Simulation summary

## Au4ZnBi (P4/mmm)
r²SCAN results
reflectivity (450 nm): 67 %
reflectivity (550 nm): 73 %
reflectivity (633 nm): 79 %
reflectivity (650 nm): 80 %

## HfTiN2 (P63/mmc)
r²SCAN results
reflectivity (450 nm): 53 %
reflectivity (550 nm): 64 %
reflectivity (633 nm): 68 %
reflectivity (650 nm): 68 %

## Sc5SbTe4 (Immm, no. 71)
r2SCAN+rVV10 results
reflectivity (450 nm): 29 %
reflectivity (550 nm): 25 %
reflectivity (633 nm): 25 %
reflectivity (650 nm): 25 %

## Sc3AuN (R-3c, no. 167)
r²SCAN results
reflectivity (450 nm): 40 %
reflectivity (550 nm): 37 %
reflectivity (633 nm): 36 %
reflectivity (650 nm): 36 %

## Y2Ni3RuSi4 (P-4m2, no. 115)
r²SCAN results
reflectivity (450 nm): 47 %
reflectivity (550 nm): 46 %
reflectivity (633 nm): 52 %
reflectivity (650 nm): 54 %

## ordered ScSb0.75As0.25 (Cmmm, no. 65)
r²SCAN results
reflectivity (450 nm): 46 %
reflectivity (550 nm): 41 %
reflectivity (633 nm): 43 %
reflectivity (650 nm): 43 %

## Ti2CrSi2 (P4/mbm, no. 127)
r²SCAN results
reflectivity (450 nm): 52 %
reflectivity (550 nm): 55 %
reflectivity (633 nm): 53 %
reflectivity (650 nm): 53 %

## LaW2B6 (Immm, no. 71)
r²SCAN results
reflectivity (450 nm): 44 %
reflectivity (550 nm): 49 %
reflectivity (633 nm): 53 %
reflectivity (650 nm): 54 %

## ordered Hf0.5Ti0.5Si (Pmc21, no. 26)
r²SCAN results
reflectivity (450 nm): 44 %
reflectivity (550 nm): 47 %
reflectivity (633 nm): 51 %
reflectivity (650 nm): 51 %

## Ni2Pt (Cmcm, no. 63)
r²SCAN results
reflectivity (450 nm): 68 %
reflectivity (550 nm): 67 %
reflectivity (633 nm): 70 %
reflectivity (650 nm): 70 %

## UAuGa (P63/mmc, no. 194)
r²SCAN results
reflectivity (450 nm): 58 %
reflectivity (550 nm): 59 %
reflectivity (633 nm): 59 %
reflectivity (650 nm): 59 %

## Y3InSe2 (Immm, no. 71)
r2SCAN+rVV10 results
reflectivity (450 nm): 37 %
reflectivity (550 nm): 42 %
reflectivity (633 nm): 43 %
reflectivity (650 nm): 43 %